compound  space group  case  measured  functional  remark  result
monoclinic Mo<sub>2</sub>W<sub>8</sub>NbTa  Cm  -  -  HSE12s+SOC  -  density of states N(E) averaged over approximately E<sub>F</sub> ± 0.4 eV 0.315 states/eV per atom; formation energy referenced to the Amm2 phases of NbW<sub>4</sub>Mo and TaW<sub>4</sub>Mo 0.078 meV/atom
tetragonal AgBSiO<sub>4</sub>  I-4  -  -  HSE06  -  calculated E<sub>g</sub> 4.4 eV
trigonal AlAgNiZr  P-3m1  -  -  EAM (force field)  -  arithmetic mean of the Voigt and Reuss shear moduli 10.50 GPa; E<sub>Hill</sub> 30.33 GPa; single-crystal elastic constant C11 98.85 GPa; single-crystal elastic constant C12 95.48 GPa; single-crystal elastic constant C13 70.75 GPa; single-crystal elastic constant C33 153.2 GPa
tetragonal AlCu<sub>2</sub>Ta  P4/mmm  -  -  r2SCAN  doubtful  phonon-limited in-plane resistivity ρ<sub>ab</sub> at 300 K 34.78 uOhm cm; ρ<sub>c</sub> (phonon-limited, 300 K) 21.60 uOhm cm; e-ph coupling constant 0.460; electron mean free path at 300 K 4.353 nm
tetragonal zinc diphosphide  -  under +4.5% shear between [001] and [100]  -  LDA  -  elastic strain energy 5.984 meV/atom; σ<sub>shear</sub> 2.247 GPa
RbKMgH4  I4mm  -  -  r2SCAN+D3(BJ)  -  average volume per atom 16 Å^3/atom
rhombohedral YTi<sub>2</sub>S  R3m  -  -  SevenNet-l3i5 (machine-learned potential)  -  single-crystal elastic constant C44 17.42 GPa; Poisson's ratio (Voigt–Reuss–Hill average) 0.361; speed of sound (longitudinal, polycrystalline) 4.654 km/s; transverse elastic wave velocity in the polycrystal 2.169 km/s; elastic-constant Debye temperature T<sub>D</sub> 264.0 K
rock-salt hafnium carbide  Fm-3m  -  bulk modulus 241 GPa (298 K)  PBEsol  -  bulk modulus 256 GPa
monoclinic Mg<sub>4</sub>SbPN<sub>6</sub>  Cm  -  -  r2SCAN  -  ΔH<sub>f</sub> -0.8 eV/atom
tetragonal CuLaP  I4<sub>1</sub>md  -  -  PBEsol  -  single-crystal elastic constant C33 209.7 GPa; single-crystal elastic constant C44 69.82 GPa; orientationally averaged unscreened plasma frequency 2.982 eV; intraband plasma frequency ω<sub>p</sub> (E ∥ ab) 3.100 eV; ħω_p,c 2.729 eV; direction-averaged resistivity scaling figure of merit (ρ<sub>0λ</sub>) 18.93 10⁻¹⁶ Ω m²
monoclinic WTa<sub>2</sub>CN<sub>2</sub>  Pm  -  -  PBEsol  -  calculated E<sub>g</sub> 0.0 eV
hexagonal calcium zinc oxysulfide (CaZnOS)  P6<sub>3</sub>mc  -  -  r2SCAN  -  lowest zone-center optical phonon frequency (negative if imaginary) 70.52 1/cm; one-third of the trace of the high-frequency dielectric tensor 4.438; mean long-wavelength refractive index 2.107; refractive index difference n<sub>e</sub> − n<sub>o</sub> -0.145